Computed values

HfVO4 (Cmmm), (100) surface, 6.5 Å film | DFT-PBE | conduction band minimum below the vacuum level 5.82 eV
CaCd₂P₂ (11-20) (P-3m1, trigonal), 4.3 Å film | PBE0@PBE | conduction band minimum below the vacuum level 2.96 eV